Simulation summary

Compound & Space group & Method & Unit cell dimension a [angstrom] & Unit cell dimension b [angstrom] & Unit-cell edge length c [angstrom] & Crystal density [g/cc] & Nearest-neighbor distance averaged over all atoms [angstrom] & Interaxial angle β in the conventional cell [°] \\
\hline
Sn$_2$Au$_3$Ni$_3$ & Pm & r²SCAN & 5.526 & 4.220 & 5.595 & 13.24 & 2.619 & 105.1 \\